Computed values

formula; symmetry; method; total magnetic moment per atom [μ_B/atom]
orthorhombic RhTe₃; #62; r2SCAN+D4; 0.00